Simulation summary

A15 Nb3Pt (Pm-3n), V substituting for Pt, 1 in 8; PET-OMat-S (machine-learned potential); substitution energy: 1.74 eV